DFT results

With r2SCAN meta-GGA, we obtain for BaBiHgK (space group F-43m, no. 216) a hole effective mass (harmonic mean over directions) of 0.413 mₑ.